DFT results

LC-ωPBE-D3(BJ)/SMD//B3LYP-D4 gives aqueous Si-O scission with NH2O⁻ as the etching species (Si(OH)2F-OSi(OH)3 cluster for SiO2) (3 added explicit waters, c(etchant) = 1 mol/L, along the associative path) (remark: this method missed its lab check) a complexation free energy at 25 °C (reactant complex minus separated reactants) of -43.6 kJ mol⁻¹, a relative Gibbs energy of TS1 (Si-O bond forming and H transfer, 25 °C, separated reactants taken as zero) of -16.8 kJ mol⁻¹, a Gibbs free energy change for forming the intermediate adduct from the separated reactants at 25 °C of -39.5 kJ mol⁻¹, a Gibbs free energy of TS2 (Si–O bond cleavage) relative to the separated reactants at 25 °C of 19.1 kJ mol⁻¹ and a Gibbs free energy change from the separated reactants to the product complex at 25 °C of -19.8 kJ mol⁻¹.
ωB97M-V/C-PCM//B3LYP-D4 gives the aqueous cleavage of the Si-O bond of Si(CH3)2(OH)-OSi(OH)3 (a cluster model of a low-k organosilicate) by H3PO4 (3 further explicit waters, etchant at 1 mol/L, direct path with no adduct) (remark: this method missed its lab check; a structure keeps a stray imaginary mode) a complexation free energy at 25 °C (reactant complex minus separated reactants) of 1.0 kJ mol⁻¹.
r2SCAN-D4/SMD//B3LYP-D4 gives the aqueous oxidation of the Si-B bond of Si(OH)3-BH3⁻ (a cluster model of boron-doped silicon) by H2O2 (3 further explicit waters, etchant at 1 mol/L, one-step oxidation) (remark: this method missed its lab check) a complexation free energy at 25 °C (reactant complex minus separated reactants) of 9.0 kJ mol⁻¹, a Gibbs energy of the transition state relative to the separated reactants (Si-O forms, B-O forms, Si-B breaks, O-O breaks and H transfer, 25 °C) of 71.6 kJ/mol and a Gibbs free energy change from the separated reactants to the product complex at 25 °C of -481.3 kJ mol⁻¹.
r2SCAN-D4/SMD//B3LYP-D4 gives the aqueous cleavage of the Si-O bond of Si(OH)2-O in the ring Si(OH)2O(SiH2O)3 (a cluster model of SiO2) by HF (3 further explicit waters, etchant at 1 mol/L, associative path) (remark: this method missed its lab check) a complexation free energy at 25 °C (reactant complex minus separated reactants) of 18.5 kJ mol⁻¹, a relative Gibbs free energy of TS1 (Si-F bond forming and 2 H transfers, 25 °C, separated reactants set to zero) of 48.9 kJ mol⁻¹, a Gibbs energy change from the separated reactants to the first intermediate (adduct) at 25 °C of 29.6 kJ mol⁻¹, a Gibbs free energy of the second transition state (H transfer) relative to the separated reactants at 25 °C of 37.4 kJ mol⁻¹, a ΔG of the second intermediate vs. separated reactants (adduct, 25 °C) of 42.9 kJ mol⁻¹ and a free energy at 25 °C of the third activated complex (cleavage of the Si-O bond) with the separated reactants taken as zero of 44.1 kJ mol⁻¹.
ωB97M-V/C-PCM//B3LYP-D4 predicts that the aqueous oxidation of the Si-Si bond of SiH(OSiH3)(SiH3)-SiH3 (a cluster model of silicon's native oxide) by peracetic acid (3 further explicit waters, etchant at 1 mol/L, multistep oxidation) (remark: this method missed its lab check) has a complexation free energy at 25 °C (reactant complex minus separated reactants) of 34.6 kJ mol⁻¹, a relative Gibbs free energy of TS1 (Si-O bond forming and 2 H transfers, 25 °C, separated reactants set to zero) of 78.0 kJ mol⁻¹, a Gibbs free energy change for forming the intermediate adduct from the separated reactants at 25 °C of 69.7 kJ mol⁻¹, a Gibbs free energy of TS2 (Si–O bond formation, Si–Si and O–O bond cleavage) relative to the separated reactants at 25 °C of 103.4 kJ mol⁻¹ and a Gibbs free energy change from the separated reactants to the product complex at 25 °C of -502.2 kJ mol⁻¹.
ωB97M-V/C-PCM//B3LYP-D4 predicts that aqueous Si-Ge scission with OH⁻ as the etching species (SiH2F-GeH3 cluster for SiGe) (3 added explicit waters, c(etchant) = 1 mol/L, along the associative path) (remark: this method missed its lab check) has a complexation free energy at 25 °C (reactant complex minus separated reactants) of 44.5 kJ mol⁻¹, a Gibbs energy change from the separated reactants to the first intermediate (adduct) at 25 °C of -30.2 kJ mol⁻¹, a Gibbs free energy of TS2 (Si–Ge bond cleavage) relative to the separated reactants at 25 °C of -29.6 kJ mol⁻¹, a Gibbs free energy change at 25 °C from the separated reactants to the second intermediate, with the bond broken and a new group bonded to the central atom of -42.7 kJ mol⁻¹, a Gibbs free energy change at 25 °C from the isolated reactants to the third transition state (transfer of hydrogen) of -36.8 kJ mol⁻¹ and a Gibbs free energy change from the separated reactants to the product complex at 25 °C of -106.4 kJ mol⁻¹.
ωB97M-V/C-PCM//B3LYP-D4 gives the aqueous cleavage of the Ge-Si bond of GeH-Si at a corner of a ten-atom cage cut from silicon and capped with H, as on a (111) face, with Si elsewhere (a cluster model of SiGe) by OH⁻ (3 extra explicit H2O, [etchant] = 1 M, direct route, no adduct) (remark: this method missed its lab check) a complexation free energy at 25 °C (reactant complex minus separated reactants) of 40.6 kJ mol⁻¹, a Gibbs free energy change from the separated reactants to the bond-cleaved intermediate bearing a new group on the central atom at 25 °C of 99.6 kJ mol⁻¹, a Gibbs free energy of the second transition state (H transfer) relative to the separated reactants at 25 °C of 123.8 kJ mol⁻¹ and a Gibbs free energy change from the separated reactants to the product complex at 25 °C of 50.9 kJ mol⁻¹.
ωB97M-V/C-PCM//B3LYP-D4 gives the aqueous oxidation of the Ge-H bond of Ge(OH)3-H by peracetic acid (3 further explicit waters, etchant at 1 mol/L, multistep oxidation) (remark: this method missed its lab check) a complexation free energy at 25 °C (reactant complex minus separated reactants) of 25.7 kJ mol⁻¹, a relative Gibbs free energy of TS1 (Ge-O bond forming and 2 H transfers, 25 °C, separated reactants set to zero) of 70.8 kJ mol⁻¹, a Gibbs free energy change for forming the intermediate adduct from the separated reactants at 25 °C of 45.3 kJ mol⁻¹ and a Gibbs free energy change from the separated reactants to the product complex at 25 °C of -360.8 kJ mol⁻¹.